{"formula": "Zn4Se3S", "sg": "I-42m", "case": "temperature: 300, bands: hse06, carriers: electrons, doping: 19", "xc": "AMSET (r2SCAN's bands fitted to HSE06's, with spin-orbit coupling)", "thermoelectric power from AMSET for 10¹⁹ electrons/cm³ at room temperature [μV/K]": -104, "maximum n-type power factor at room temperature (AMSET) [μW/(cm K²)]": 5.7, "AMSET-calculated best-axis power factor (PF) at room temperature, maximized over electron concentration [μW/(cm K²)]": 5.7, "best-to-worst-axis S²σ ratio at room temperature from AMSET, at the electron concentration that maximizes the best-axis S²σ": 1.0, "peak n-type ZT at room temperature with an assumed lattice thermal conductivity": 0.15}
{"formula": "Ga2GeTe", "sg": "I-42d", "xc": "AMSET without the carriers' screening of phonons (r2SCAN's bands fitted to HSE06's, with spin-orbit coupling)", "thermoelectric power from AMSET for 10¹⁹ electrons/cm³ at room temperature [μV/K]": -142, "1/τ_POP (electrons, pure crystal, 300 K) [per ps]": 4.8, "fraction of electron scattering due to polar phonons in the pure crystal at room temperature [%]": 88, "AMSET n-type conductivity at room temperature for n = 10¹⁹ cm⁻³ [S/cm]": 1329}
{"formula": "BaAgSeF", "sg": "P4/nmm", "case": "temperature: 300, bands: hse06, carriers: electrons, doping: 19", "xc": "AMSET (r2SCAN's bands fitted to HSE06's, without spin-orbit coupling)", "thermoelectric power from AMSET for 10¹⁹ electrons/cm³ at room temperature [μV/K]": -159, "maximum n-type power factor at room temperature (AMSET) [μW/(cm K²)]": 4.0, "AMSET-calculated best-axis power factor (PF) at room temperature, maximized over electron concentration [μW/(cm K²)]": 4.4, "best-to-worst-axis S²σ ratio at room temperature from AMSET, at the electron concentration that maximizes the best-axis S²σ": 1.4, "peak n-type ZT at room temperature with an assumed lattice thermal conductivity": 0.10}
{"formula": "V2CuLiO6", "sg": "R3", "case": "temperature: 300, bands: hse06, carriers: electrons, doping: 19", "xc": "AMSET without the carriers' screening of phonons (r2SCAN's bands fitted to HSE06's, with spin-orbit coupling)", "thermoelectric power from AMSET for 10¹⁹ electrons/cm³ at room temperature [μV/K]": -528, "maximum n-type power factor at room temperature (AMSET) [μW/(cm K²)]": 16.3, "AMSET-calculated best-axis power factor (PF) at room temperature, maximized over electron concentration [μW/(cm K²)]": 23.6, "best-to-worst-axis S²σ ratio at room temperature from AMSET, at the electron concentration that maximizes the best-axis S²σ": 13.4, "peak n-type ZT at room temperature with an assumed lattice thermal conductivity": 0.44}
{"formula": "Al2ZnGeN4", "sg": "Pmn21", "case": "temperature: 300, bands: hse06, carriers: electrons, doping: 19", "xc": "AMSET without the carriers' screening of phonons (r2SCAN's bands fitted to HSE06's, with spin-orbit coupling)", "thermoelectric power from AMSET for 10¹⁹ electrons/cm³ at room temperature [μV/K]": -121, "maximum n-type power factor at room temperature (AMSET) [μW/(cm K²)]": 4.9, "AMSET-calculated best-axis power factor (PF) at room temperature, maximized over electron concentration [μW/(cm K²)]": 5.1, "best-to-worst-axis S²σ ratio at room temperature from AMSET, at the electron concentration that maximizes the best-axis S²σ": 1.1, "peak n-type ZT at room temperature with an assumed lattice thermal conductivity": 0.14}